Simulation summary

RPBE predicts that a single C adatom on clean TiN(100) (remark: not checked against measurements) has an adsorption energy from the free atom (negative if bound) of -5.094 eV.

transition-state theory on HSE06-D3(BJ)//r²SCAN+rVV10 gives the reaction O-H* + HfCp2Cl2 → O-Hf(C5H5)2Cl* + HCl (HfCp2Cl2 = dichlorobis(cyclopentadienyl)hafnium) at a full inhibitor layer of acetic acid (bound by AcOH + OH* → C2H3O2* + H2O; 6.7 per nm²), less one molecule per cell, on amorphous HfO₂ film surface with an areal OH density of 6.7/nm² (supercell area 1.19 nm², p_gas = 10 Pa) (remark: not checked against measurements; a lower path may exist; a surface atom is drawn up, over an unknown barrier; an unconfirmed saddle; one patch of a glass that a learned potential made; with estimated vibrations) a log10 of the rate constant of the reaction from the adsorbed state in s⁻¹ (250 °C) of -7.3.

HSE06-D3(BJ)//r²SCAN+rVV10 gives the etch step (*Ge)(*GeH)GeF2 + HF(g) + H2O(g) → (*Ge)GeF3 + *GeH2 + H2O(g) (HF breaking the Ge-Ge chain bond, with H2O as the proton's relay; once the site has reacted with 1 HF) on (110)-oriented germanium in which every top surface atom carries one H atom (periodic slab with a lateral area of 1.36 nm²) (remark: its k-points omit Γ, so the gap may be too wide) a lowest unoccupied level of the slab (after the step, with any gaseous product gone, relative to vacuum) of -3.52 eV.

r²SCAN-D4//ωB97X-D3(BJ) gives gaseous CBrI2 (name: bromodiiodomethyl radical) (remark: not checked against measurements) a vertical ionization energy of 7.58 eV, a vertical electron affinity of 1.01 eV, an adiabatic electron affinity of 2.37 eV and an anion vertical detachment energy of 3.05 eV.

DFT (LDA) predicts that Hf₀.₅Zr₀.₅O₂ in the tetragonal P42/nmc structure with Eu replacing 6.25% of the cations, charge-balanced by vacancies on 1.56% of the O sites (fully relaxed Hf₁₅Zr₁₅Eu₂O₆₃ supercell, one special quasi-random structure) (remark: not checked against measurements) has a shortest edge of the pseudocubic cell of 5.045 Å, a middle edge of the pseudocubic cell of 5.058 Å and a longest edge of the pseudocubic cell of 5.097 Å.

harmonic transition-state theory on RPBE//rev-vdW-DF2 gives the dissociation of CH₃CH₂CH₃* into CH₃CH₂CH₂* and H* on the Si-terminated TiSi(210) surface (lattice parameters b < c < a) a log10 of the backward rate constant in s⁻¹ (300 °C, per site at unit coverages) of 9.5 and a log10 of the reaction probability per collision from the gas (300 °C) of -16.1.

r²SCAN+rVV10 gives Hf₀.₅Zr₀.₅O₂ (polar orthorhombic Pca2₁) doped with La on 18.8% of the cation sublattice and charge-balanced by vacancies on 4.69% of O sites (fully relaxed Hf₁₃Zr₁₃La₆O₆₁ supercell, one special quasi-random structure) (remark: the polar phase is strongly distorted) a mean static permittivity (at fixed strain) of 25.7, a static permittivity along the long axis a (at fixed strain) of 25.4, a static permittivity along b (at fixed strain) of 24.9 and a static permittivity along the polar axis c (at fixed strain) of 26.8.

scalar-relativistic LDA predicts that a single gas-phase pair of neutral P and Mo atoms (lowest-energy state found, with respect to the isolated atoms) (remark: not checked against measurements) has an interaction energy (1.1 Å apart) of 64.79 eV, an interaction energy (1.2 Å apart) of 39.86 eV, an interaction energy (1.3 Å apart) of 24.10 eV, an interaction energy (1.4 Å apart) of 13.41 eV, an interaction energy (1.5 Å apart) of 6.302 eV and an interaction energy (1.6 Å apart) of 1.624 eV.